First-principles data

formula & space group & case & functional & result \\
\hline
hexagonal Ru & P63/mmc, #194 & adsorbed atomic Cl on the (0001) surface, unreconstructed, with the A step (close-packed, with a square microfacet), on the vicinal (01-19) surface with terraces 10.5 Å wide on average, between A and B steps in turn, one Cl per 8.1 Å of step, with Cl at the step, in an fcc hollow, bonded to 1 Ru of the step's foot and 2 Ru of the terrace & DFT-PBEsol & height above the unrelaxed step edge -0.26 Å; offset from the unrelaxed step edge towards the lower terrace 3.19 Å; shortest Cl-Ru distance 2.44 Å \\
Cu & Fm-3m & solute Ru on the (100) surface, unreconstructed, with the step along [011], on the vicinal (9 -1 1) surface with terraces 11.4 Å wide, one Ru per 7.6 Å of step, with Ru attached to the step as an adatom & DFT-PBEsol & height above the unrelaxed step edge -0.12 Å; offset from the unrelaxed step edge towards the lower terrace 2.45 Å; shortest Ru-Cu distance 2.43 Å \\
cubic Mo & Im-3m, #229 & adsorbed atomic N on the (110) surface, unreconstructed vicinal (5 4 -1) face with terraces 11.5 Å across, ledges along [1-11] decorated with one N per 8.1 Å, each binding to 2 Mo in the edge row and 1 Mo at the foot of the ledge & DFT-PBEsol & height above the unrelaxed step edge -0.04 Å; offset from the unrelaxed step edge towards the lower terrace 1.18 Å; shortest N-Mo distance 1.94 Å \\
Rh & Fm-3m & adsorbed atomic O on the (111) surface, unreconstructed, with the B step (close-packed, with a triangular microfacet), on the vicinal (332) surface with terraces 12.3 Å wide, one O per 8.0 Å of step, with O at the step, in an hcp hollow, bonded to 2 Rh of the terrace and 1 Rh of the step's edge & DFT-PBEsol & height above the unrelaxed step edge 1.21 Å; offset from the unrelaxed step edge towards the lower terrace -1.59 Å; shortest O-Rh distance 1.98 Å \\
cubic Pt & Fm-3m, #225 & adsorbed atomic H on the (111) surface, unreconstructed vicinal (332), close-packed B-type steps (triangular microfacet), terrace width 12.8 Å, one H per 8.3 Å of step length, H at a step site bound to 1 step-edge and 2 step-foot Pt & DFT-PBEsol & height above the unrelaxed step edge -0.86 Å; offset from the unrelaxed step edge towards the lower terrace 1.38 Å; shortest H-Pt distance 1.81 Å \\